DFT results

monoclinic HfO2(001) film on an amorphous SiO2 substrate, Hf atom (bonded to 4 O at 1.95 to 2.24 Å and 1 Hf at 3.16 Å; 1.7 Å from the defect's centre; 1.0 Å into the monoclinic HfO2 from the interface) at an O vacancy (charge -1; spin moment 1 μB; 0.8 Å into the monoclinic HfO2 from the interface) in a stack
functional: r²SCAN ΔSCF on HSE06 geometries
remark: atoms' shifts narrowly missed their lab check; one small model of the interface; the mean of any spin-split line; includes a move of the unpaired electrons, which photoemission may not show; the frozen core made Hf's shifts 21% too large in test molecules
Hf 4f CLS vs. the same atom with the defect absent: -1.40 eV

ordered Hf0.5Zr0.5O2 (space group Pc, No. 7), lanthanum–vacancy defect pair (La_Hf–V_O), polar orthorhombic phase, Hf and Zr in alternate (001) planes, charge -1, on the O site with 2 Hf at 2.04 to 2.13 Å and 1 Zr at 2.17 Å, atom: Hf with 6 O at 2.03 to 2.24 Å, 2.2 Å from the defect
functional: r²SCAN ΔSCF
remark: such values missed their lab check, which had only other elements; the frozen core may make Hf's shifts 10 to 20% too large
Hf 4f core-level shift (CLS) referenced to the ideal bulk crystal: -0.84 eV
Hf 4f initial-state CLS vs. defect-free bulk: -0.34 eV
final-state contribution to the Hf 4f core-level shift relative to the perfect crystal: -0.50 eV

amorphous In2O3 capped with amorphous HfO2, Hf atom (bonded to 5 O at 2.00 to 2.13 Å and 1 F at 2.35 Å; bonded to the added F; 3.3 Å into the amorphous HfO2 from the interface) at an O vacancy with added F (charge +1; 2.3 Å into the amorphous HfO2 from the interface) in a stack
functional: HSE06 ΔSCF
remark: atoms' shifts narrowly missed their lab check; one small model of the interface; the frozen core made Hf's shifts 21% too large in test molecules
Hf 4f core-electron binding energy shift (ΔCEBE), zeroed at the interior average of the amorphous HfO2 film without the defect: 0.01 eV

amorphous HfO2 on monolayer WSe2, Hf atom (bonded to 6 O at 2.04 to 2.29 Å; 3.4 Å from the defect's centre; 5.1 Å into the amorphous HfO2 from the interface) at interstitial H (charge +1; 6.7 Å into the amorphous HfO2 from the interface) in a stack
functional: PBEsol ΔSCF on HSE06+D3(BJ) geometries
remark: atoms' shifts narrowly missed their lab check; one small model of the interface; includes a wider rearrangement of the stack; the frozen core made Hf's shifts 21% too large in test molecules
Hf 4f core-electron binding energy shift (ΔCEBE), zeroed at the interior average of the amorphous HfO2 film without the defect: 0.53 eV
initial-state Hf 4f CLS vs. the mean line of the defect-free a-HfO2 interior: 0.60 eV
screening contribution to the Hf 4f binding-energy shift with respect to the average inside the a-HfO2 without the defect: -0.07 eV